Calculations on the (100) surface of CuAlH4 (Cmmm) (8.8 Å film) with MACE-MPA-0 (machine-learned potential) yield a surface energy γ of 0.71 J m-2. Calculations on a thin (100)-oriented layer of Y3Ag2 (ca. 8 Å thick, outermost silver exchanged for gold) with LDA yield a vacuum work function of 3.60 eV. With LDA, we obtain for orthorhombic TiVO4 (Cmmm) (remark: doubtful: the average over energy may be far from the value at the Fermi level itself, and can even change the other way) a D(E) averaged from about 0.4 eV below to about 0.4 eV above EF of 0.448 states/eV per atom and a spin polarization ratio near the Fermi energy of 79.19 %. With PBE, we obtain for rhombohedral MoRe3S4Te4 (R3m) (remark: doubtful) a D(E) averaged from about 0.4 eV below to about 0.4 eV above EF of 0.244 states/eV per atom. Calculations on orthorhombic Si2CGe (Pmn21) with r²SCAN yield a D(E) averaged from about 0.2 eV below to about 0.2 eV above EF of 0.112 states/eV per atom. Calculations on monoclinic CoNiPt6Si8 (Cm) with PET-OMat-S (machine-learned potential) yield a ΔEf of -0.63 eV per atom. With PET-OMat-S+D3(BJ) (machine-learned potential), we obtain for selenium replacing arsenic in zinc blende indium monoarsenide (F-43m) (site fraction 1/16) a substitution energy E_sub of -0.58 eV. With r²SCAN, we obtain for the neutral selenium vacancy in hexagonal WSSe (P-6m2) (supercell size: 24 atoms, reference: pure elements) (remark: doubtful: it includes the strain energy of another functional's geometry) a formation energy E_f of 2.66 eV. Calculations on rhombohedral ordered PbS0.5Se0.5 (R-3m) with PBE yield a length of lattice vector a of 4.319 angstrom and a lattice parameter c of 21.16 angstrom. Calculations on fluorine replacing oxygen (site 4 of 6) in tetragonal ordered W0.75Mo0.25O3 (P4) (doped with 4.17% fluorine) with PBEsol yield a length of lattice vector a of 5.326 angstrom, a lattice parameter c of 7.771 angstrom, a d_avg (doped site to nearest atom) of 2.025 angstrom and a ΔV/V (per-atom volumes) of 2.276 %. With PBE, we obtain for orthorhombic AlGaSbBi (I212121) an average volume per atom of 31.7 Å³/atom. With PBE, we obtain for the neutral oxygen vacancy (2-fold site) in a sheet of MgH4ZnO4 (supercell size: 20 atoms, reference: pure elements) a formation energy E_f of 3.51 eV. Calculations on tetragonal Hf3Ge2(100) (P4/mbm) (slab thickness = 7.1 Å) with PBEsol yield a vacuum work function of 3.94 eV. Calculations on orthorhombic BaAg2SnSe4(010) (I222) (slab thickness = 7.4 Å) with AM05 yield an EA of 3.72 eV. In experiments on BaMg2 (P63/mmc), the formation enthalpy is -6.4 kJ/mol (MgZn2 type (C14), 298 K). Calculations on C14 Laves phase BaMg2 with LDA yield a ΔEf of -0.11 eV per atom. Calculations on orthorhombic PbSi2Ge3 (Pmn21) with r²SCAN yield an average volume per atom of 24.3 Å³/atom.